## Ca₂Ge₄Ir₃Pd (P-4m2)
r2SCAN results
G: 30.3 GPa
tensile modulus: 84.5 GPa
Poisson's ratio: 0.40
ρ: 9.64 g cm⁻³
bulk modulus: 133 GPa
universal anisotropic index: 0.54

## CrNb₂O₉Sr₃ (P-3m1)
r²SCAN+U results
G: 102 GPa
tensile modulus: 257 GPa
Poisson's ratio: 0.26
ρ: 5.68 g cm⁻³
bulk modulus: 181 GPa
universal anisotropic index: 0.16